We ran r2SCAN ΔSCF on r2SCAN+rVV10 geometries on a surface Ti atom (bonded to 5 N and H; 0.1 Å below the adsorbate-free surface's top heavy atom) beside intact adsorbed Ta(NMe2)5 on bare TiN(100) surface (adsorbed at an areal density of 0.86/nm²) (remark: its lab check passed, but had no case like this; its calibration, in a metal, may not carry over) and found that its Fermi-referenced Ti 2p3/2 XPS binding energy calibrated to a single measured peak is 454.74 eV. When a surface Ti atom (bonded to 6 Si, and to F and N of the adsorbate; 0.1 Å above the adsorbate-free surface's top heavy atom) beside reacted NF3 (split into N (on Si and Ti), F (on Si) and 2 × F (on Ti)) on bare (001) surface of C54-TiSi2 (adsorbed at an areal density of 0.64/nm²) is calculated with PBEsol ΔSCF on r2SCAN+rVV10 geometries (remark: its lab check passed, but had no case like this; the thin slab distorts; the surface is metastable, as it has a lower form; its calibration, in a metal, may not carry over; other products may be lower), the Fermi-referenced Ti 2p3/2 XPS binding energy calibrated to a single measured peak is 454.58 eV.